{"formula": "substrate-free Hf0.5Zr0.5O2 film 6 cation layers thick, cut parallel to the (100) plane of the non-polar Pbcn crystal", "case": "indexed on a 4.9 × 5.7 × 5.2 Å cell, Hf and Zr in alternate planes, with 1 × (O replaced by 2 F) on each face per 30 Å² cell", "xc": "r2SCAN on r2SCAN+rVV10 geometries", "remark": "not checked against measurements", "surface energy γ (mean of both faces, relative to the crystal and free HF and H2O at 0 K) [J/m²]": 0.43, "formation energy relative to bulk monoclinic P21/c and gas-phase HF and H2O at 0 K [meV per cation]": 241.6, "total energy of the corresponding bulk phase relative to the bulk m-phase (P21/c) [meV per cation]": 107.4, "absolute difference in E_vac between the top and bottom surfaces [eV]": 0.00}